Computed values

crystal, case, method, remark, thermochemical threshold at 0 K [eV]
dissociative electron capture by gaseous PH₂ to give PH + H⁻, -, PBE0-D3(BJ)//ωB97X-D3(BJ), not checked against measurements, 2.61
reaction NbF₅(NH₃)(g) + e⁻ → NbF₄(NH₃)⁺(g) + F(g) + 2e⁻, -, r2SCAN-D4//ωB97X-D3(BJ), not checked against measurements, 12.60
reaction BOI(g) + e⁻ → BO⁺(g) + I(g) + 2e⁻, -, ωB97M-V//ωB97X-D3(BJ), not checked against measurements, 16.60
ionizing electron collision that splits a free ICl molecule to give Cl + I⁺ + 2e, -, B2GP-PLYP-D3(BJ)//ωB97X-D3(BJ), not checked against measurements, 12.23
fragmentation of an isolated Co(CO)(NO) molecule into Co(NO)⁻ and CO upon electron attachment, -, PBE0-D3(BJ)//ωB97X-D3(BJ), not checked against measurements, 0.60
gas-phase dissociative electron attachment e⁻ + InCl2(OtBu) → InCl(OtBu)⁻ + Cl, -, PBE0-D3(BJ)//ωB97X-D3(BJ), not checked against measurements, 0.79
the gas-phase dissociative ionization e⁻ + iPrCpH → C7H9 (SMILES C[CH]C1=CC=CC1) + CH3⁺ + 2 e⁻, parent molecule: 1-isopropylcyclopentadiene, ωB97M-V//ωB97X-D3(BJ), -, 12.62
ion-pair production in the gas phase (e + BCl₂(PH₃) → PH₃⁺ + BCl₂⁻ + e), -, ωB97M-V//ωB97X-D3(BJ), not checked against measurements, 9.25
gas-phase dissociative electron attachment e⁻ + ZnCl(iPr-amd) → Zn(iPr-amd)⁻ + Cl, "iPr-amd: N,N'-diisopropylacetamidinato", ωB97M-V//ωB97X-D3(BJ), not checked against measurements, 3.73
gas-phase ion-pair formation e⁻ + GaMeCl → GaMe⁺ + Cl⁻ + e⁻, -, B2GP-PLYP-D3(BJ)//ωB97X-D3(BJ), not checked against measurements, 7.18
gas-phase dissociative electron attachment e⁻ + Hf(NMe2)2(OH) → Hf(NMe2)2⁻ + OH, -, r2SCAN-D4//ωB97X-D3(BJ), not checked against measurements, 5.47
the gas-phase ion-pair formation e⁻ + SiMe2(NMe2)2 → SiMe(NMe2)2⁺ + CH3⁻ + e⁻, -, r2SCAN-D4//ωB97X-D3(BJ), not checked against measurements, 8.93
"F⁻ formation from gaseous C₂F₅ by electron-induced ion-pair dissociation, leaving CF₃CF⁺", parent molecule: pentafluoroethyl radical, r2SCAN-D4//ωB97X-D3(BJ), not checked against measurements, 11.87
gas-phase dissociative ionization e⁻ + Co(CO)2(NO)(CNMe) → Co(CO)2(CNMe) + NO⁺ + 2 e⁻, CNMe: methyl isocyanide, PBE0-D3(BJ)//ωB97X-D3(BJ), not checked against measurements, 11.43
ion-pair production in the gas phase (e + PH(SiH₃) → SiH₃⁺ + PH⁻ + e), -, r2SCAN-D4//ωB97X-D3(BJ), not checked against measurements, 10.10
gas-phase dissociative ionization e⁻ + TeH(OSiMe3) → Te(OSiMe3) + H⁺ + 2 e⁻, -, PBE0-D3(BJ)//ωB97X-D3(BJ), not checked against measurements, 16.16
gas-phase ion-pair formation e⁻ + Ni(CO)3(py) → Ni(CO)3⁻ + pyridine⁺ + e⁻, py: pyridine, r2SCAN-D4//ωB97X-D3(BJ), not checked against measurements; the double hybrid and the other functionals disagree, 8.30
the gas-phase dissociative electron attachment e⁻ + BBr3 → BBr2 + Br⁻, -, r2SCAN-D4//ωB97X-D3(BJ), not checked against measurements, 0.80
gas-phase dissociative electron attachment e⁻ + GeCl3(NEtMe) → GeCl3⁻ + NEtMe, -, B2GP-PLYP-D3(BJ)//ωB97X-D3(BJ), not checked against measurements, -0.66
the gas-phase dissociative ionization e⁻ + VO(OH)3 → V(OH)3⁺ + O + 2 e⁻, -, r2SCAN-D4//ωB97X-D3(BJ), not checked against measurements, 13.98
gas-phase dissociative ionization e⁻ + SiF3(OtBu) → SiF3⁺ + OtBu + 2 e⁻, -, PBE0-D3(BJ)//ωB97X-D3(BJ), not checked against measurements, 14.47
gas-phase electron-impact dissociative ionization Co(O)H₂ + e⁻ → H⁺ + Co(O)H + 2e⁻, -, PBE0-D3(BJ)//ωB97X-D3(BJ), "not checked against measurements; the double hybrid and the other functionals disagree; a species has a lower, rearranged form; the neutral has a lower form", 14.88
gas-phase electron-impact dissociative ionization MoClBr + e⁻ → Cl⁺ + MoBr + 2e⁻, -, B2GP-PLYP-D3(BJ)//ωB97X-D3(BJ), not checked against measurements, 16.80
gas-phase dissociative electron attachment e⁻ + CoCp(C2H4)2 → CoCp(C2H4)⁻ + C2H4, -, B2GP-PLYP-D3(BJ)//ωB97X-D3(BJ), not checked against measurements; the double hybrid and the other functionals disagree; spin-contaminated, 1.09
gas-phase dissociative electron attachment e⁻ + CuCl(CNMe) → Cu(CNMe) + Cl⁻, CNMe: methyl isocyanide, B2GP-PLYP-D3(BJ)//ωB97X-D3(BJ), not checked against measurements, 1.78
the gas-phase dissociative ionization e⁻ + ZnCl(O2CH) → Zn(O2CH) + Cl⁺ + 2 e⁻, -, PBE0-D3(BJ)//ωB97X-D3(BJ), not checked against measurements, 17.30
gas-phase dissociative electron attachment e⁻ + ZnMe(NiPr2) → Zn(NiPr2) + CH3⁻, -, r2SCAN-D4//ωB97X-D3(BJ), not checked against measurements, 3.18
dissociative electron capture by gaseous Si₂F₆ to give SiF₃SiF₂ + F⁻, parent molecule: hexafluorodisilane, ωB97M-V//ωB97X-D3(BJ), not checked against measurements, 3.48
the gas-phase ion-pair formation e⁻ + GaF3(NCMe) → GaF2(NCMe)⁺ + F⁻ + e⁻, NCMe: acetonitrile, r2SCAN-D4//ωB97X-D3(BJ), not checked against measurements, 9.07
dissociative electron capture by gaseous TeF₃ to give TeF₂ + F⁻, -, r2SCAN-D4//ωB97X-D3(BJ), not checked against measurements, 0.24
gas-phase ion-pair formation e⁻ + VO(OiPr) → VO⁻ + OiPr⁺ (rearranged) + e⁻, -, B2GP-PLYP-D3(BJ)//ωB97X-D3(BJ), not checked against measurements; spin-contaminated, 8.71
the gas-phase dissociative ionization e⁻ + SbHF → SbF⁺ + H + 2 e⁻, -, B2GP-PLYP-D3(BJ)//ωB97X-D3(BJ), not checked against measurements, 11.04